First-principles data

Within DFT-r2SCAN, the Σ5 (310)[001] symmetric tilt grain boundary in rutile SnO2 is found to have a shortest distance between two oxygen atoms of 2.58 Å, a shortest O-Sn distance of 1.99 Å and a shortest distance between two tin atoms of 3.20 Å.

the TiO2 (rutile) (401)[010] STGB was studied in DFT-r2SCAN (remark: may depend on the cell's size; a lower structure may exist; the boundary is a wide layer), where its shortest distance between two oxygen atoms equals 2.34 Å, its shortest O-Ti distance equals 1.77 Å and its shortest distance between two titanium atoms equals 2.89 Å.